Crystal & Symmetry & Method & Mean interband ε2 from 800 to 2500 nm \\
\hline
YCoC$_2$ & Amm2 & r2SCAN meta-GGA & 16 \\
ZrTiCS & P-3m1 & r2SCAN meta-GGA & 36 \\
LaEuRu$_4$Si$_4$ & P4/mmm & r2SCAN meta-GGA & 22 \\
Pd$_2$Cu$_5$Zn & Pbam & r2SCAN meta-GGA & 39 \\
Cu$_4$Au$_3$Ga & Immm & r2SCAN meta-GGA & 53 \\
ScMgZrAl & F$\bar{4}$3m & r2SCAN meta-GGA & 34 \\
Ce$_2$Ni$_2$Sn & Immm & r2SCAN meta-GGA & 35 \\
Y$_2$Zn$_2$Si$_3$ & Cmcm & r2SCAN meta-GGA & 52 \\